* Ga2TeSe (space group R3m): DFT-LDA bulk modulus 30 GPa